Within rVV10, a 2D slab of monoclinic PVS₄ (C2/m, monoclinic) (2-layer slab) is found to have an average DOS within approximately ±0.2 eV of the Fermi level of 0.431 states/eV per atom, a spin polarization near the Fermi level of 11.07 % and a maximum spin magnetic moment on a single atom of 0.210 μB.

The (010) face of orthorhombic AlGa₂Ru₃ (Cmmm, orthorhombic) (t_film = 6.3 Å) was studied in HSE06 hybrid DFT, where its average DOS within approximately ±0.2 eV of the Fermi level equals 0.667 states/eV per atom.